{"formula": "intermediate in the aqueous cleavage of the Si-H bond of Si(SiH3)2(OH)-H (a cluster model of silicon) by HF with H3O⁺", "case": "3 further explicit waters, etchant at 1 mol/L, its parts already together, associative path; at this point: adduct", "xc": "ωB97M-V/SMD//B3LYP-D4", "Wiberg index of the scissile Si–H bond to the leaving group": 0.93, "IAO net charge q(Si) of the central atom [e]": 0.69, "intrinsic atomic orbital (IAO) charge of the departing hydrogen [e]": -0.13, "WBI(Si–F, new bond)": 0.48}
{"formula": "bare Ta(110)", "case": "ordered monolayer of the carboxylic acid C7H5F9O2 (R-COOH → RCOO* + ½ H2, R = 1H,1H,2H,2H-perfluorohexyl), 3.72 molecules per nm², 2 per cell", "xc": "optB88-vdW on rev-vdW-DF2 geometries", "remark": "this kind of calculation missed its lab check; such changes were mostly too negative; noisy by about 0.05 eV; a carboxylate has bent over, and binds through its carbon too", "ΔWF upon coating [eV]": 0.69}
{"formula": "cristobalite-like germanium diselenide", "sg": "No. 122", "case": "Li_Ge defect", "xc": "r2SCAN+rVV10", "N_unpaired (q = +3)": 0.0, "N_unpaired (q = +2)": 1, "N_unpaired (q = +1)": 0.0, "N_unpaired (q = 0)": 1, "N_unpaired (q = -1)": 0.0}
{"formula": "bare (101) surface of anatase TiO₂", "case": "Al atom (bonded to O and 2 C, and to O of the surface) of intact adsorbed AlMe2(OiPr), coverage 0.86 per nm²", "xc": "PBEsol ΔSCF on r2SCAN+rVV10 geometries", "remark": "its lab check passed, but had no case like this; its calibration, in a metal, may not carry over", "Al 2p3/2 BE (vs. E_vac of the adsorbate-free surface, one-point calibration to experiment) [eV]": 78.30}
{"formula": "Pd₂Si (palladium silicide)", "sg": "No. 189", "case": "B trapped at a vacancy of Pd, the lowest of the inequivalent Pd sites, B next to 2 Si and 4 Pd, including the vacancy's formation, B taken from α-rhombohedral B, removed Pd referred to the pure element", "xc": "r2SCAN", "remark": "not checked against measurements; a site further from the vacancy may bind it more", "E_sol (no ZPE) [eV]": 2.62}
{"formula": "amorphous In-Ga oxide (In:Ga = 1:2)", "case": "O atom (of those within 4 Å) whose 1s level changes most at an O vacancy (charge +2)", "xc": "LAK ΔSCF on r2SCAN geometries", "remark": "not checked against measurements; a learned potential made the glass; some sites include a lasting rearrangement of the glass", "dispersion (1 s.d.) of oxygen 1s core-level shifts among 37 sites [eV]": 0.43}
{"formula": "ZrSi₂ (zirconium disilicide)", "sg": "No. 63", "case": "dissolved Mn, rich limits set by the pure elements or spontaneous vacancies, ignoring other compounds", "xc": "optB86b-vdW on r2SCAN geometries", "remark": "not checked against measurements", "activation energy for interstitial diffusion at equilibrium under Zr-rich conditions, referenced to the most stable site [eV]": 3.95, "activation energy for interstitial diffusion at equilibrium under Si-rich conditions, referenced to the most stable site [eV]": 3.95}
{"formula": "gas-phase reaction LaCp3 → LaCp2 + Cp", "xc": "PBE0-D3(BJ)", "remark": "not checked against measurements", "reaction entropy change at 298 K, 1 bar [J/(mol K)]": 226}